Bi6ZnO7(PO4)2 (C2), Zn vacancy, in the growth that favours it most | r²SCAN with HSE06 band edges | defect formation energy at the valence band maximum (q = +2): -0.39 eV | defect formation energy at the valence band maximum (q = +1): 0.99 eV | defect formation energy at the valence band maximum (q = -1): 4.23 eV | defect formation energy at the valence band maximum (q = -2): 5.17 eV
YAgTe2 (P-421m), Ag vacancy | HSE06 | (0/-) CTL above the VBM: 0.02 eV | (0/-) CTL below the CBM: 1.43 eV
Te0.256W0.744S2 (R3m), disordered solid solution | r²SCAN+rVV10 | average tungsten–sulfur nearest-neighbour (NN) separation: 2.42 Å | average tellurium–sulfur nearest-neighbour (NN) separation: 2.72 Å
GeP2 (Pbam), Ge vacancy, site 4h at 0.2 0.77 0.5, in the growth that favours it most | r²SCAN+rVV10 with HSE06 band edges (remark: further charges may be stable) | defect formation energy E^f for a mid-gap Fermi level: 1.08 eV